a calculation of effective masses (r2SCAN on HSE06's structure, without spin-orbit coupling) predicts that alpha-tellurium dioxide has a mean hole mass in r2SCAN of 2.82 mₑ, a density-of-states mass of the electrons of 2.64 mₑ, an electron mass in the lightest direction of 0.99 mₑ, an electron mass in the heaviest direction of 1.27 mₑ, an electrons' distance to the next band at their edge of 1.14 eV and a density-of-states mass of the holes of 7.10 mₑ.

a calculation of effective masses (r2SCAN on HSE06's structure, without spin-orbit coupling) predicts that IrPS in Pca2₁, #29 has a mean hole mass in r2SCAN of 0.76 mₑ, a density-of-states mass of the electrons of 0.58 mₑ, an electron mass in the lightest direction of 0.55 mₑ, an electron mass in the heaviest direction of 0.64 mₑ, an electrons' distance to the next band at their edge of 1.14 eV and a density-of-states mass of the holes of 2.01 mₑ.

a calculation of effective masses (r2SCAN on HSE06's structure, without spin-orbit coupling) predicts that cubic perovskite KTO has a mean hole mass in r2SCAN of 2.01 mₑ, a density-of-states mass of the electrons of 1.77 mₑ, an electron mass in the lightest direction of 0.46 mₑ, an electron mass in the heaviest direction of 0.46 mₑ, an electrons' distance to the next band at their edge of 0.00 eV and a density-of-states mass of the holes of 7.60 mₑ. Experiment gives it an electron mass of 0.5 m_e (density-of-states, degenerate n-type, Schottky barrier tunnelling).

a calculation of effective masses (r2SCAN on HSE06's structure, without spin-orbit coupling) predicts that Li₄CaP₂ in R3̄m, #166 has a mean hole mass in r2SCAN of 0.57 mₑ, a density-of-states mass of the electrons of 1.51 mₑ, an electron mass in the lightest direction of 0.33 mₑ, an electron mass in the heaviest direction of 0.60 mₑ, an electrons' distance to the next band at their edge of 1.20 eV and a density-of-states mass of the holes of 1.22 mₑ.

a calculation of effective masses (r2SCAN on HSE06's structure, without spin-orbit coupling) predicts that BaCa6O7 in Immm has a mean hole mass in r2SCAN of 0.78 mₑ, a density-of-states mass of the electrons of 1.44 mₑ, an electron mass in the lightest direction of 0.41 mₑ, an electron mass in the heaviest direction of 9.91 mₑ, an electrons' distance to the next band at their edge of 0.44 eV and a density-of-states mass of the holes of 4.16 mₑ.

a calculation of effective masses (r2SCAN on HSE06's structure, without spin-orbit coupling) predicts that Ti₂PoO₆ in P3̄1m, #162 has a mean hole mass in r2SCAN of 0.50 mₑ, a density-of-states mass of the electrons of 2.63 mₑ, an electron mass in the lightest direction of 0.52 mₑ, an electron mass in the heaviest direction of 1.14 mₑ, an electrons' distance to the next band at their edge of 0.85 eV and a density-of-states mass of the holes of 0.49 mₑ.

a calculation of effective masses (r2SCAN on HSE06's structure, without spin-orbit coupling) predicts that Ba₃In₂WO₉ in P3̄m1, #164 has a mean hole mass in r2SCAN of 2.96 mₑ, a density-of-states mass of the electrons of 9.36 mₑ, an electron mass in the lightest direction of 1.55 mₑ, an electrons' distance to the next band at their edge of 0.45 eV, a density-of-states mass of the holes of 6.70 mₑ and a hole mass in the lightest direction of 2.00 mₑ.

a calculation of effective masses (r2SCAN on HSE06's structure, without spin-orbit coupling) gives PbNb2O6 in P-31m a mean hole mass in r2SCAN of 0.69 mₑ, a density-of-states mass of the electrons of 2.76 mₑ, an electron mass in the lightest direction of 0.96 mₑ, an electron mass in the heaviest direction of 1.30 mₑ, an electrons' distance to the next band at their edge of 0.51 eV and a density-of-states mass of the holes of 0.68 mₑ.

a calculation of effective masses (r2SCAN on HSE06's structure, without spin-orbit coupling) gives K2HgO2 in I4/mmm a mean hole mass in r2SCAN of 4.91 mₑ, a density-of-states mass of the electrons of 3.61 mₑ, an electron mass in the lightest direction of 0.71 mₑ, an electron mass in the heaviest direction of 13.77 mₑ, an electrons' distance to the next band at their edge of 1.95 eV and a density-of-states mass of the holes of 8.89 mₑ.

a calculation of effective masses (r2SCAN on HSE06's structure, without spin-orbit coupling) predicts that Mg2GaSbO6 in R3 has a mean hole mass in r2SCAN of 3.47 mₑ, a density-of-states mass of the electrons of 0.36 mₑ, an electron mass in the lightest direction of 0.34 mₑ, an electron mass in the heaviest direction of 0.38 mₑ, an electrons' distance to the next band at their edge of 4.52 eV and a density-of-states mass of the holes of 9.45 mₑ.

a calculation of effective masses (r2SCAN on HSE06's structure, without spin-orbit coupling) gives zinc-blende ZnSe in F-43m a mean hole mass in r2SCAN of 0.67 mₑ, a density-of-states mass of the electrons of 0.13 mₑ, an electron mass in the lightest direction of 0.13 mₑ, an electron mass in the heaviest direction of 0.13 mₑ, an electrons' distance to the next band at their edge of 4.54 eV and a density-of-states mass of the holes of 2.01 mₑ. In experiments on ZnSe (F-43m), the hole mass is 0.6 m_e (zincblende) and the electron mass is 0.16 m_e (cubic).

a calculation of effective masses (r2SCAN on HSE06's structure, without spin-orbit coupling) predicts that Ac₂ZnO₄ in I4/mmm, #139 has a mean hole mass in r2SCAN of 0.71 mₑ, a density-of-states mass of the electrons of 0.51 mₑ, an electron mass in the lightest direction of 0.44 mₑ, an electron mass in the heaviest direction of 0.72 mₑ, an electrons' distance to the next band at their edge of 1.51 eV and a density-of-states mass of the holes of 2.11 mₑ.

a calculation of effective masses (r2SCAN on HSE06's structure, without spin-orbit coupling) gives KSi₂N₃ in P2₁/c, #14 a mean hole mass in r2SCAN of 0.86 mₑ, a density-of-states mass of the electrons of 0.54 mₑ, an electron mass in the lightest direction of 0.35 mₑ, an electron mass in the heaviest direction of 0.69 mₑ, an electrons' distance to the next band at their edge of 0.77 eV and a density-of-states mass of the holes of 1.29 mₑ.

a calculation of effective masses (r2SCAN on HSE06's structure, without spin-orbit coupling) predicts that Be₄P₂Te in I4̄m2, #119 has a mean hole mass in r2SCAN of 0.28 mₑ, a density-of-states mass of the electrons of 0.39 mₑ, an electron mass in the lightest direction of 0.23 mₑ, an electron mass in the heaviest direction of 1.28 mₑ, an electrons' distance to the next band at their edge of 0.40 eV and a density-of-states mass of the holes of 0.80 mₑ.

a calculation of effective masses (r2SCAN on HSE06's structure, without spin-orbit coupling) gives NaSi2N3 in Cmc21 a mean hole mass in r2SCAN of 1.82 mₑ, a density-of-states mass of the electrons of 0.41 mₑ, an electron mass in the lightest direction of 0.40 mₑ, an electron mass in the heaviest direction of 0.44 mₑ, an electrons' distance to the next band at their edge of 0.77 eV and a density-of-states mass of the holes of 3.38 mₑ.

a calculation of effective masses (r2SCAN on HSE06's structure, without spin-orbit coupling) predicts that RhPS in P213 has a mean hole mass in r2SCAN of 0.45 mₑ, a density-of-states mass of the electrons of 8.79 mₑ, an electron mass in the lightest direction of 1.51 mₑ, an electron mass in the heaviest direction of 1.51 mₑ, an electrons' distance to the next band at their edge of 0.52 eV and a density-of-states mass of the holes of 2.46 mₑ.